Simulation summary

Na5SbS4Br2 in Amm2; r2SCAN; r2SCAN gap without the coupling: 2.66 eV
Li3Al3SiO8 in R-3m; r2SCAN; r2SCAN gap without the coupling: 7.21 eV
Ba2SrBi2 in P-3m1; r2SCAN; r2SCAN gap without the coupling: 0.53 eV
NaAgPbBr4 in Imma; r2SCAN; r2SCAN gap without the coupling: 3.10 eV
pyrochlore lanthanum dititanate in Fd-3m; r2SCAN; r2SCAN gap without the coupling: 3.27 eV; vs expt.: La2Ti2O7 (monoclinic perovskite, P21): band gap 3.8 eV
Pb2ScPaO6 in C2/m; r2SCAN; r2SCAN gap without the coupling: 2.32 eV
Sn(BF4)I in C2/m; r2SCAN; r2SCAN gap without the coupling: 3.56 eV
HgSn2Br6 in C2/m; r2SCAN; r2SCAN gap without the coupling: 2.06 eV